Simulation summary

According to r2SCAN, F on O's site in amorphous Ga-Zn oxide (Ga:Zn = 2:1) (at an O site originally bonded to Ga at 1.82 Å, Ga at 1.95 Å, Zn at 1.98 Å) (remark: a learned potential made the glass; not checked against measurements; one site in one model) has an incorporation energy of ½F2 into the O vacancy (initial charge 0, final charge +1, Fermi energy at the CBM, negative if exothermic) of -4.34 eV and an incorporation energy of ½F2 into the O vacancy (initial charge +2, final charge +1, Fermi energy at the CBM, negative if exothermic) of -4.69 eV.